Simulation summary

With DFT-r2SCAN, we obtain for TiNi7 intermetallic (space group Fm-3m) a plasma frequency ωp of 3.43 eV, a square root of the mean-square Fermi velocity of 2.16 ×10⁵ m/s, an interconnect figure of merit ρλ of 10.9 ×10⁻¹⁶ Ω m² and a degree of transport spin polarisation of 2 %.
With r2SCAN+U, we obtain for CuIrF6 (copper iridium fluoride) (space group P-1) a net magnetization of 0.24 T.